Within RPBE, InAs (F-43m, no. 216) ([100] tensile test under a steady hydrostatic tensile preload of 2 GPa, otherwise free to deform, stress and strain zeroed after preloading) is found to have a tensile Cauchy stress σ at a strain of 1% of 0.42 GPa, a tensile Cauchy stress σ at a strain of 2.5% of 1.09 GPa, a tensile Cauchy stress σ at a strain of 5% of 2.22 GPa, a tensile Cauchy stress σ at a strain of 7.5% of 3.36 GPa, a tensile Cauchy stress σ at a strain of 10% of 4.48 GPa and a tensile Cauchy stress σ at a strain of 12.5% of 5.55 GPa.
An In atom (bonded to 6 O; 2.15 Å from the defect) at an O vacancy (charge +2; the missing O was bonded to 4 In; nearest metals In at 2.1 Å, In at 2.3 Å, In at 2.6 Å, In at 2.7 Å and In at 3.3 Å) in amorphous In2O3 (a-In2O3) was studied in HSE06 on r2SCAN geometries (remark: such values missed their lab check, which had only other elements; a learned potential made the glass), where its ¹¹⁵In C_Q equals -201 MHz.
initially bare rutile TiO2(110), after replacing 3.5 O per nm² by S (lateral cell area of 1.15 nm²) was studied in rev-vdW-DF2//r2SCAN+rVV10 (remark: sensitive to the slab's thickness), where its vacuum level shift relative to the unmodified surface, referenced to the electrostatic potential deep in the slab equals 0.32 eV.
InAs (space group F-43m) doped with 5.6×10²⁰ cm⁻³ Sc occupying 3.12% of the In sublattice (non-SOC calculation, ordered array of charge-neutral dopants, undoped r2SCAN+rVV10 cell parameters) was studied in HSE06 on r2SCAN geometries (remark: this method missed its lab check), where its calculated Eg(doped) − Eg(undoped), taken between host-like band edges equals 0.167 eV.
Within HSE, the Ca–Mg complex (Ca_Al–Mg_Al) in AlN (charge +1, spin 3/2, about Cs symmetry, nucleus: Al with 4 N at 1.86 to 1.89 Å, 1.86 Å from the atom with the most spin, mean of 2 alike) (remark: a state with opposed spins is lower; the ground state is unsure; the isotropic part lacks core polarization) is found to have a ²⁷Al principal hyperfine constant Aii (smallest in magnitude) of -8.38 MHz, an intermediate-magnitude principal value of the ²⁷Al hyperfine tensor of -9.08 MHz and a ²⁷Al principal hyperfine constant Aii (largest in magnitude) of -9.37 MHz.
Within rev-vdW-DF2, MoCl4 adsorbed on Mo(110) precovered with 10.7 NH per nm² (1.12 nm² cell) (remark: this method missed its lab check on clean surfaces; an adsorbed state may be short-lived) is found to have an adsorption energy E_ads (negative = bound) of -3.13 eV.
N on O's site next to N on O's site in wurtzite ZnO (P63mc) (charge -1, Cs symmetry, local vibrational mode: the 3rd highest of 3) was studied in r²SCAN (remark: its lab check passed, but had no case like this; may lie within the host's longitudinal optical band), where its harmonic wavenumber equals 602 cm⁻¹.
Within HSE06-D3(BJ), the band of the symmetric C-H stretch of CH3 bonded to Mg and Si (one mode per cell) at the reacting site after the step SiMe3(NMe2) → SiMe3* + NMe2* on clean MgO(100) (lateral cell size 1.4 nm²) (remark: such values missed their lab check in r2SCAN+rVV10; the product may have lower forms) is found to have a harmonic wavenumber of 3031 cm⁻¹.
H interstitial in amorphous In-Sn-Zn-O (In:Sn:Zn = 4:1:1) (per-site values, averaged) was studied in HSE06 (relaxed in HSE06) + transition-state theory with r2SCAN prefactors (remark: a learned potential made the glass; not checked against measurements; only 5 of 18 sites gave a value; in r2SCAN it would probably ionise first at some sites; a larger cell would probably lower r2SCAN's barrier at most sites), where its log₁₀ Γ (Γ in s⁻¹), minimum-barrier hop from metal-bonded H to hydroxyl, charge -1, T = 100 °C equals 3.6, its log₁₀ Γ (Γ in s⁻¹), minimum-barrier hop from metal-bonded H to hydroxyl, charge -1, T = 250 °C equals 6.4 and its log₁₀ Γ (Γ in s⁻¹), minimum-barrier hop from metal-bonded H to hydroxyl, charge -1, T = 400 °C equals 8.1.
Interstitial Co in As2Se3 (C2/m) was studied in HSE (remark: a lower state may be missing; this method missed its lab check), where its max. stable charge state q equals 2 e.
Within r²SCAN, an As dangling bond backed by two Ga and one As, near the Al2O3/As-terminated GaAs(001) interface (1.6 Å into the GaAs from interface 2, the lower As-terminated (001) face of GaAs against Al2O3, total charge +1, reaction: As-H + H on an anion → bare As + H2) (remark: one path at one site in one model; the bonds that change differ from those named; an end point may not be fully relaxed; more than one step, with one saddle converged; not checked against measurements) is found to have a forward barrier height of 0.65 eV.
Within r²SCAN, an In atom (bonded to 4 O; 3.29 Å from the defect) at interstitial H (charge -1; as H on metal; nearest metals Zn at 1.9 Å, In at 1.9 Å, Zn at 2.2 Å, Zn at 2.5 Å and Zn at 3.2 Å) in amorphous In-Ga-Zn-O (In:Ga:Zn = 1:1:4) (remark: such values missed their lab check, which had only other elements; a learned potential made the glass; usually not the lowest form at this charge; includes a lasting rearrangement of the glass; the sign means little, as η is near 1) is found to have a ¹¹⁵In C_Q of 81 MHz and an electric field gradient asymmetry parameter of 0.90.